Calculated properties

TlAs (Pm-3m) / LDA / DOS near EF (about ±0.2 eV): 0.599 states/eV per atom
Hf3Zr3Al6C10 (P3m1), under biaxial strain of +4.5% in the (11-20) plane, other dimensions fixed / r²SCAN / DOS near EF (about ±0.4 eV): 0.090 states/eV per atom / mean biaxial stress (tension positive): 18.64 GPa